At the DFT-PBEsol level, Au6Cs4S5 (P31m, no. 157) (+4.5% biaxial strain in the (0001) plane, other dimensions held) shows an average nearest-neighbor distance of 2.659 Å, a shortest Cs–neighbor distance in the first coordination shell of 3.567 Å and a largest Cs–ligand distance in the first coordination shell of 4.766 Å.
At the PET-OMat-S (machine-learned potential) level, In2As2AlP5 (R3m, no. 160) (remark: without LO-TO splitting) shows a highest-frequency Γ mode without LO–TO splitting of 398 1/cm.